Computed values

crystal  theory  remark  result
NdHg (100) [Pm-3m] deposited on CaMnO3 (010) [Pnma]  r²SCAN+rVV10  this method failed a lab check: work of separation  separation work 6.34 J/m^2
LaCuOS (001) [P4/nmm]/Sb2S3 (101) [Pnma] interface, fit 2  r²SCAN+rVV10 with HSE06 band edges  -  valence band offset E_v(film) − E_v(substrate) 1.21 eV; conduction band offset E_c(film) − E_c(substrate) 2.28 eV
TiW (110) [Fd-3m] [bcc (110)] deposited on BaSrTi2O6 (100) [I4mm] [perovskite (110)]  r²SCAN+rVV10  -  shortest interatomic distance across the interface 2.05 Å; interface dipole (ID) 0.808 eV
HfO2 (100) [Pca2_1] deposited on LaBO3 (101) [Pnma]  r²SCAN+rVV10  -  separation work 1.48 J/m^2; shortest interatomic distance across the interface 1.55 Å; interface dipole (ID) 1.63 eV
ZrPtGe (001) [Pnma] deposited on KErTe2 (0001) [R-3m]  r²SCAN+rVV10  this method failed a lab check: work of separation  separation work 0.406 J/m^2
TiRe (110) [Pm-3m] deposited on Cu (110) [Fm-3m], fit 2  r²SCAN+rVV10  -  separation work 4.11 J/m^2; shortest interatomic distance across the interface 2.47 Å; Φ(film) − Φ(substrate) 0.256 eV
SrO2 (001) [I4/mmm]/AlF3 (01-12) [R-3c] interface  r²SCAN+rVV10 with HSE06 band edges  -  valence band offset E_v(film) − E_v(substrate) 7.65 eV; conduction band offset E_c(film) − E_c(substrate) 1.61 eV
BaGeF6 (01-12) [R-3m] deposited on Ge (110) [Fd-3m]  r²SCAN+rVV10  -  separation work 0.471 J/m^2; shortest interatomic distance across the interface 2.15 Å; interface dipole (ID) -0.386 eV
P42/mnm GeO2(110) on F-43m AlSb(110)  r²SCAN+rVV10 with HSE06 band edges  -  valence band offset E_v(film) − E_v(substrate) -3.32 eV; conduction band offset E_c(film) − E_c(substrate) -1.12 eV
PtTe contact to ML Bi2Se3  r²SCAN+rVV10  -  unrelaxed W_sep 0.303 J/m^2; interlayer distance 3.30 Å; contact work function 4.78 eV; sheet-induced vacuum level shift 0.179 eV
1L-WTeS/1L-MoSi2N4  r²SCAN+rVV10 with HSE06 band edges  -  conduction band offset E_c(top layer) − E_c(bottom layer) -0.780 eV
C2/c NdB3O6(10-1) on Fd-3m Si(110), fit 2  r²SCAN+rVV10 with HSE06 band edges  4f levels left out  valence band offset E_v(film) − E_v(substrate) -3.24 eV; conduction band offset E_c(film) − E_c(substrate) 3.09 eV
junction between Ga0.875In0.125Sb and GaSb, coherently strained to (001)-oriented InAs  HSE06 + spin-orbit coupling  -  conduction band offset E_c(second layer) − E_c(first layer) 0.0865 eV; valence band offset E_v(first layer) − E_v(second layer) 0.0560 eV; calculated bandgap of the first layer 0.468 eV; calculated bandgap of the second layer 0.610 eV
film of Au (111) on LiGaO2 (010)  r²SCAN+rVV10  this method failed a lab check: a work of adhesion's change between two substrates  ideal work of separation (W_sep) 1.02 J/m^2; W_ad (capped at 2γ_metal) 1.02 J/m^2; wetting angle 99.8 deg
junction between Ga0.8125Al0.1875N and In0.125Al0.3125Ga0.5625N, coherently strained to (0001)-oriented Ga0.8125Al0.1875N  HSE06 + spin-orbit coupling  -  conduction band offset E_c(second layer) − E_c(first layer) -0.229 eV; calculated bandgap of the first layer 3.60 eV; calculated bandgap of the second layer 3.25 eV
MnTiO3 (01-12) [R-3]/Ba2MgWO6 (111) [Fm-3m] interface  r²SCAN+rVV10 with HSE06 band edges  -  valence band offset E_v(film) − E_v(substrate) 1.15 eV; conduction band offset E_c(film) − E_c(substrate) 0.221 eV
Bi4Ge3O12 (110) [I-43d]/Ar (110) [Fm-3m] interface  r²SCAN+rVV10 with HSE06 band edges  -  valence band offset E_v(film) − E_v(substrate) 3.70 eV; conduction band offset E_c(film) − E_c(substrate) -2.12 eV
P-3m1 ZrTe2(0001) on Fm-3m Cs2TeCl6(110)  r²SCAN+rVV10  this method failed a lab check: work of separation  separation work 0.142 J/m^2
Ru (0001) [P6_3/mmc] deposited on Rh (111) [Fm-3m]  r²SCAN+rVV10  -  separation work 5.87 J/m^2; shortest interatomic distance across the interface 2.65 Å; Φ(film) − Φ(substrate) -0.0793 eV
P42/nmc HfO2(101) on P-3m1 CaZn2As2(0001)  r²SCAN+rVV10  -  separation work 0.790 J/m^2; shortest interatomic distance across the interface 2.02 Å; interface dipole (ID) -0.380 eV
TiN (100) [Fm-3m] contact to LaOF (101) [P4/nmm], fit 2  r²SCAN+rVV10 with HSE06 band edges  this method failed a lab check: a barrier's change between two metals on one substrate  Φ_Bn 2.03 eV; Φ_Bp 4.37 eV
CuAl2 (101) [I4/mcm] deposited on Ge (100) [Fd-3m]  r²SCAN+rVV10  this method failed a lab check: work of separation  separation work 1.63 J/m^2
1L-PtSeTe/1L-HfSe2  HSE06 with r²SCAN's spin-orbit shift  unreliable, as it has next to no gap  calculated bandgap of the bottom layer 1.13 eV; calculated bandgap of the top layer 1.13 eV
ZnSe (110) [F-43m]/Zn3P2 (100) [P4_2/nmc] interface, fit 2  r²SCAN+rVV10 with HSE06 band edges  -  valence band offset E_v(film) − E_v(substrate) -0.925 eV; conduction band offset E_c(film) − E_c(substrate) 0.245 eV